tetragonal titanium orthosilicate (TiSiO4) (space group No. 119) was studied in PBE (remark: doubtful: it includes the strain energy of another functional's geometry), where its energy of mixing from TiO2 and SiO2 in the I41/amd structure equals 37.21 meV/atom.